{"formula": "ZB GaAs", "case": "N-on-As substitution complexed with the H interstitial, charge 0, spin 1/2, about C3v symmetry, nucleus: As with 4 Ga at 2.45 Å, 6.08 Å from the atom with the most spin, mean of 3 alike", "xc": "HSE06", "remark": "the isotropic part lacks core polarization; in a test radical the isotropic part was over 25% off the all-electron value", "isotropic part of the ⁷⁵As hyperfine interaction [MHz]": 54.5, "axial hyperfine interaction parameter b for ⁷⁵As (where A∥ = a + 2b) [MHz]": 6.07}